When the (010) surface of Zn17Ti15N32 [P1] is calculated with DFT-r2SCAN, the surface formation energy is 1.7 J m-2.

When the (001) surface of ScZr2Al [P4/mmm] is calculated with DFT-r2SCAN, the surface formation energy is 1.6 J m-2.

We ran DFT-r2SCAN on the (110) surface of MgAl2SiN4 [I-42m] and found that its surface formation energy is 2.4 J m-2.

When a CeIn(BO3)2(10-11) slab [R-3] is calculated with DFT-r2SCAN, the surface formation energy is 1.2 J m-2.

We ran DFT-r2SCAN on a ScZr2N3(203) slab [Pnma] and found that its surface formation energy is 1.6 J m-2.

We ran DFT-r2SCAN on the (01-12) surface of Co7AlO12 [R-3] (no spin) and found that its surface formation energy is 2.5 J m-2.

When a trirutile copper(II) tantalate(111) slab is calculated with r2SCAN+U+rVV10 (remark: may be polar), the surface formation energy is 1.4 J m-2.

We ran DFT-r2SCAN on a Zr3O3N2(1-10) slab [P-1] and found that its surface formation energy is 1.0 J m-2.

We ran DFT-r2SCAN on the (110) surface of Na5IO6 [C2/m] and found that its surface formation energy is 0.7 J m-2.

We ran DFT-r2SCAN on an Y12Nb3MoO27N(1-10) slab [P1] (remark: may be polar) and found that its surface formation energy is 1.1 J m-2.

We ran r2SCAN+rVV10 on an Ag12TcAs3Se16(11-1) slab [Cm] (remark: perhaps lowered by a distortion) and found that its surface formation energy is 0.4 J m-2.

When the (001) surface of CsIn2SbSe2 [P-4m2] is calculated with r2SCAN+rVV10, the surface formation energy is 0.3 J m-2.

We ran DFT-r2SCAN on a Li11CuMo6O24(01-1) slab [P1] and found that its surface formation energy is 0.5 J m-2.

We ran DFT-r2SCAN on the (10-10) surface of VWC2 [P63/mmc] and found that its surface formation energy is 2.8 J m-2.

We ran DFT-r2SCAN on a BaSrSiO4(0001) slab [P3] and found that its surface formation energy is 0.9 J m-2.

We ran r2SCAN+rVV10 on the (101) surface of BaPdGa6 [P4/mmm] and found that its surface formation energy is 1.1 J m-2.